Computed values

compound  space group  system  theory  remark  work function [eV]
(110)-oriented Mn₄Fe₂PtNi₃ surface  P4mm  4.0-Å-thick slab  PBEsol  -  4.35
(110)-oriented V₃SiC surface  Cmcm  11.5-Å-thick slab  vdW-DF2  -  4.21
(110)-oriented Au₈Ag₃Ga₂ surface  Cmmm  13.9-Å-thick slab  r2SCAN  -  4.65
ZrCu₂In  -  slab model of the (110) surface, approximately 9 Å thick  PBEsol  -  4.53
(010)-oriented CoNiAs surface  Pnma  5.2-Å-thick slab  r²SCAN+rVV10  -  4.71
InAuNiSn  C2/m  (010) surface, 10.3 Å film  HSE06  -  4.50
(001)-oriented Pt₄Ag surface  C2/m  12.0-Å-thick slab  vdW-DF-cx  -  5.82
(001)-oriented NbRh surface  Pmma  9.6-Å-thick slab  r2SCAN  doubtful  4.06
TeAsCl  -  sulfur dopant on a chlorine site in a sheet, 1/12 substitution  N12  doubtful  4.95
(100)-oriented TiVGe surface  P4/nmm  10.6-Å-thick slab  r²SCAN+rVV10  -  4.23
Ta₂Te₃  -  iodine dopant on a tellurium site (site 1 of 3) in a sheet, 1/18 substitution  PBEsol  doubtful  4.29
(110)-oriented MgY₂Ag surface  P4/mmm  10.4-Å-thick slab  HISS  -  3.64